Simulation summary

Pb_Al in AlN was studied in DD-RSH-CAM (remark: a charge may not be stable; this method missed its lab check on levels), where its zero phonon line (hole capture at charge 0) equals 4.15 eV, its relaxation energy (hole capture at charge 0) equals 0.92 eV, its mean phonon energy (hole capture at charge 0) equals 75 meV, its lower bound on the Huang Rhys factor (hole capture at charge 0) equals 12.2, its classical barrier to nonradiative capture (hole capture at charge 0) equals 2.84 eV and its emission peak if radiative (hole capture at charge 0) equals 3.23 eV.

Within r2SCAN+rVV10, the etch step (*O)3Si(OH) + HF(g) + H2O(g) → (*O)2SiF(OH) + *OH + H2O(g) (HF breaking the Si-O back bond, with H2O as the proton's relay) on non-crystalline SiO₂ with free OH at an areal density of 1.4 nm⁻² (reaction site: Si, initial bonds to O: 1.62, 1.63, 1.65 and 1.66 Å, bond broken: 1.66 Å, cell area: 1.45 nm²) (remark: not checked against measurements; one patch of a glass that a learned potential made; one site of one small amorphous model; the surface is metastable, as it has a lower form) is found to have a reaction energy (from the separated reactants to the adsorbed products, before desorption) of -2.79 eV.

Within r²SCAN, an O atom (bonded to 3 In; 2.67 Å from the defect) at an O vacancy holding one H (charge +1; as H on metal; the missing O was bonded to 1 In, 1 Ga and 2 Zn; nearest metals Ga at 2.0 Å, Zn at 2.2 Å, Zn at 2.4 Å, In at 3.0 Å and Ga at 3.1 Å) in InGaZnO₄ in the amorphous state (remark: not checked against measurements; a learned potential made the glass; without the cell's charged background, about 0.2 eV higher per unit of positive charge; with the core hole its sign may differ) is found to have an initial-state O 1s binding-energy shift (relative to its element's mean in the defect-free film) of -0.26 eV and an initial-state O 1s binding-energy shift (relative to the same atom without the defect) of 0.03 eV.

Within r2SCAN on HSE06 geometries, the V_O–F_O center in monoclinic HfO₂ (charge -2, spin 1/2, on the O site with 4 Hf at a mean 2.20 Å and the O site with 3 Hf at a mean 2.08 Å, about C1 symmetry, nucleus: O with 3 Hf at 2.02 to 2.11 Å, 3.63 Å from the atom with the most spin) is found to have a quadrupole coupling eQVzz/h of ¹⁷O of 0.85 MHz and a net spin on the atom (in its Voronoi cell) of 0.040 electrons.

interstitial O in a non-crystalline In-Ga-Zn mixed oxide (In:Ga:Zn = 2:1:1 by moles of metal) (at a site where it rests at charge 0 as a peroxide ion, with O bonded to In at 2.25 Å, In at 2.38 Å, In at 2.43 Å, and O bonded to In at 2.27 Å, Ga at 2.34 Å, In at 2.47 Å, Fermi level at the conduction band minimum, against ½O2) was studied in HSE (remark: a learned potential made the glass; not checked against measurements, and a related check on crystals missed; one site in one model; includes a lasting rearrangement of the glass), where its formation energy (charge -2) equals -0.77 eV.

Within optB88-vdW//r2SCAN+rVV10, the reaction [C5H14NSi]* + Ru(EtCp)(NC4H4) → EtCp* + [C5H14NSi]Ru(NC4H4)* (Ru(EtCp)(NC4H4) = (ethylcyclopentadienyl)(pyrrolyl)ruthenium) at a full inhibitor layer of (dimethylamino)trimethylsilane (bound by SiMe3(NMe2) → SiC5H14N* + ½ H2; 1.9 per nm²) on Ru(0001) (clean surface) (cell footprint 1.57 nm²) (remark: not checked against measurements; from a constrained structure, not a true saddle) is found to have a transition-state energy (relative to the separated reactants) of 3.91 eV and an activation barrier (from the adsorbed state) of 4.74 eV.

A surface Al atom (bonded to 3 O, and to O of the adsorbate; 0.2 Å above the adsorbate-free surface's top heavy atom) beside intact adsorbed N2O on bare α-Al2O3(0001) (coverage 0.73 per nm²) was studied in HSE06 ΔSCF on r2SCAN+rVV10 geometries, where its core-level Al 2p3/2 binding-energy shift (relative to the substrate's own line) equals 0.31 eV.

the gas-phase reaction MoH2Cp2 + Si(OH)(NH2)3 → MoH2(OSi(NH2)3)Cp + CpH (second reactant: a molecular model of a silanol on nitride; surface modeled: silicon nitride) was studied in transition-state theory with Eckart tunneling on ωB97M-V//ωB97X-D3(BJ) (remark: not checked against measurements), where its log10 of the reaction probability per collision (100 °C, high-pressure limit) equals -29.9, its log10 of the reaction probability per collision (200 °C, high-pressure limit) equals -25.2, its log10 of the reaction probability per collision (300 °C, high-pressure limit) equals -22.1 and its log10 of the reaction probability per collision (400 °C, high-pressure limit) equals -19.8.

Within LDA, the P42/nmc tetragonal modification of Hf₀.₅Zr₀.₅O₂ (polar-phase (111) in-plane lattice, ε∥ = 0%, this phase in its lowest-energy epitaxial orientation, single quasirandom Hf₁₆Zr₁₆O₆₄ supercell) (remark: the same calculation in r2SCAN+rVV10 missed its lab check) is found to have an energy relative to the polar Pca21 film of 40.9 meV per formula unit.

V_O in ZnO (charge 0, atom: Zn with 3 O at 2.00 Å, 1.7 Å from the defect) was studied in PBEsol ΔSCF on r2SCAN geometries (remark: such values missed their lab check, which had only other elements), where its core-level Zn 2p binding-energy shift (relative to the perfect crystal) equals 0.40 eV.

Within ωB97X-D3(BJ), gaseous FeH2(CO)⁺ (quartet, rearranged, cation of: carbonyldihydridoiron) is found to have a shortest Fe-H distance of 1.823 Å and a Fe-C distance of 1.947 Å.

a shorted thin-film capacitor of wurtzite-structured Al₀.₆₇Sc₀.₃₃N(0001) with Si-terminated CoSi₂(111) as top and bottom electrodes (8 cation planes thick, ordered alloy with zigzag chains of the rarer cation, fluorite-type CoSi2 strained to fit the film, abrupt single-domain model) was studied in RPBE on r2SCAN+rVV10 geometries (remark: the same calculation in HSE06 missed its lab check; an electrode reconstructed), where its electron barrier (interface that the polarization points away from) equals 0.84 eV, its electron barrier (interface that the polarization points toward) equals 1.00 eV, its hole barrier (interface that the polarization points away from) equals 2.14 eV and its hole barrier (interface that the polarization points toward) equals 1.98 eV.

Within rev-vdW-DF2, N(CH₃)₂ on Rh(111) is found to have a shortest bond from adsorbate N to surface Rh of 2.10 Å, a longest C-H bond length within the adsorbate of 1.11 Å and a C-N bond length within the adsorbate of 1.47 Å.

the gas-phase reaction SnH3(iPr) → SnH3 + iPr was studied in ωB97M(2)//PBE0-D3(BJ), where its bond dissociation enthalpy at 298 K equals 261.6 kJ/mol.

Butanal adsorbed on a-TiO₂ with a surface OH coverage of 4.1 per nm² (cell footprint 1.46 nm²) was studied in transition-state theory on rev-vdW-DF2//r2SCAN+rVV10 (remark: not checked against measurements; one patch of a glass that a learned potential made), where its Arrhenius activation energy of molecular desorption (250 °C) equals 0.91 eV, its log10 of the rate constant of molecular desorption in s⁻¹ (150 °C) equals 6.8, its log10 of the rate constant of molecular desorption in s⁻¹ (250 °C) equals 8.9, its log10 of the rate constant of molecular desorption in s⁻¹ (350 °C) equals 10.3 and its log10 of the rate constant of molecular desorption in s⁻¹ (450 °C) equals 11.3.

Within r2SCAN+rVV10, the band of the rock of SiH3 bonded to Si (mixed with the motion of the slab's own bonds; 4 modes per cell) at the reacting site after the step Si2H6(g) → SiH3* + SiH3* (at the two atoms of one dimer (bare Si and bare Si)) on H/Si(001)-(2×1) (fully covered apart from the reacting sites) (cell covering 2.4 square nanometres) (remark: not checked against measurements; this method's intensities are noisy on Si and Ge, and weak ones by twofold or more; the product may have lower forms) is found to have an infrared intensity (per cell, field normal to the surface) of 0.7 km/mol.

Within ωB97M-V/SMD//B3LYP-D4, the aqueous cleavage of the Si-N bond of SiCl(OH)2-NHSiH3 (a cluster model of nitride with leftover Cl) by water (helped by H3PO4) (3 further explicit waters, etchant at 1 mol/L, associative path) (remark: this method missed its lab check; ωB97M-V's Si-N barriers are far below those from measured etch rates) is found to have a gas-phase electronic part of the Gibbs energy barrier at 25 °C of -63.4 kJ/mol, a continuum solvation part of the Gibbs energy barrier at 25 °C of 47.7 kJ/mol, a zero-point part of the Gibbs energy barrier at 25 °C of 3.9 kJ/mol, a thermal enthalpy part of the Gibbs energy barrier at 25 °C of -4.2 kJ/mol and an entropic (-TΔS) part of the Gibbs energy barrier at 25 °C of 65.0 kJ/mol.

Within rev-vdW-DF2, Si in place of one Ir atom 0.7 Å below the stepped Ir(211) surface (remark: this method missed its lab check on pure metals) is found to have a substitution energy (Si taken from solid Si, Ir returned to solid Ir) of -1.41 eV and a segregation energy (from the like site 4.6 Å deep, negative if this site is favored) of -1.23 eV.

Within rev-vdW-DF2, SiIOCH₃ adsorbate on NbSi₂(10-12), Si-terminated (remark: the surface itself rearranges; some starts fell apart, so it may be short-lived) is found to have a Si-I bond length within the adsorbate of 2.51 Å.

Within B2GP-PLYP-D3(BJ)//ωB97X-D3(BJ), the gas-phase ion-pair formation e⁻ + IrCp(CO)(N2) → Ir(CO)(N2)⁺ + Cp⁻ + e⁻ (remark: not checked against measurements) is found to have a thermochemical threshold energy at 0 K of 10.36 eV.

the product complex (PC) for the ligand exchange MoI₄(g) + AlH₃(g) → MoHI₃(g) + AlH₂I(g) (triplet multiplicity) was studied in ωB97X-D3(BJ), where its entropy at 298 K and 1 bar relative to the separated reactants equals -127.8 J/(mol K), its Mo-Al distance (additional bond between the two reactants) equals 2.88 Å, its Mo-Al Mayer bond order (additional bond between the two reactants) equals 0.28, its Mo-H distance (additional bond between the two reactants) equals 1.78 Å, its Mo-H Mayer bond order (additional bond between the two reactants) equals 0.48 and its I-Al distance (additional bond between the two reactants) equals 2.61 Å.

Within scalar-relativistic PBE0, the P–Zr pair (neutral atoms, isolated) (lowest state found, referenced to the free atoms) (remark: not checked against measurements) is found to have an interaction energy (0.5 Å apart) of 1162.9 eV, an interaction energy (0.6 Å apart) of 657.5 eV, an interaction energy (0.7 Å apart) of 406.1 eV, an interaction energy (0.8 Å apart) of 265.2 eV, an interaction energy (0.9 Å apart) of 174.1 eV and an interaction energy (1 Å apart) of 113.1 eV.

A vacancy on Be's site in alpha-BeO (q = -2, defect density 1×10²⁰ cm⁻³, without phonon-carrier scattering, orientational average) was studied in PBEsol (partly with r2SCAN force constants) + T-matrix and Boltzmann transport (remark: the same calculation in r2SCAN missed its lab check on dopants that give free carriers; the defect's scattering is probably a little low; a lower structure may have been missed; this charge state may not be the stable one), where its reduction of the lattice thermal conductivity at 300 K equals 49 % and its added thermal resistivity at 300 K equals 2.6 m K/kW.

Within ωB97M-V//ωB97X-D3(BJ), gaseous BiCl3 (name: bismuth trichloride) (remark: not checked against measurements) is found to have a vertical ionization energy of 10.86 eV, an adiabatic ionization energy of 10.52 eV, a vertical electron affinity of 1.41 eV, an adiabatic electron affinity of 2.35 eV and an anion vertical detachment energy of 3.97 eV.